First-principles data

| formula | symmetry | case | functional | calculated E_gap [eV] | experiment |
|---|---|---|---|---|---|
| monoclinic HfS₃ | P2₁/m | - | SCAN0 | 2.8 | optical gap = 2.8 eV (ZrSe3 type, optical absorption) |
| FeNbF6 | Fm-3m | at 4.5 GPa | PBEsol | 0.0 | - |
| MgCo2Ge | P4/mmm | - | mBEEF | 0.0 | - |
| LiNbFeSn | F-43m | +1% biaxial strain in the (001) plane, other dimensions held | MS2 | 0.7 | - |
| hexagonal ordered Ba₀.₅Sr₀.₅ZnSi | P6̄m2 | - | r2SCAN | 0.0 | - |
| Hf3NbC2Si2 | P3m1 | +1.5% uniaxial strain along [1-100] | optB86b-vdW | 0.0 | - |
| orthorhombic In₂B₂As₃Sb | Fmm2 | at 0.5 GPa | r2SCAN | 0.0 | - |
| trigonal HfSn₃S₅Te₃ | P3m1 | - | r²SCAN+rVV10 | 0.0 | - |
| BaCaMnCoO5 | I4/mmm | +1% uniaxial strain along [001] | optPBE-vdW | 0.0 | - |
| trigonal NbSn₄S₈Se₂ | P3m1 | +4.5% shear strain between [11-20] and [0001] | HSE06 | 0.0 | - |
| cubic URe₂ | Fd3̄m | - | r2SCAN | 0.0 | - |
| rhombohedral BiSc₃O₆ | R3̄ | - | r²SCAN0 | 5.0 | - |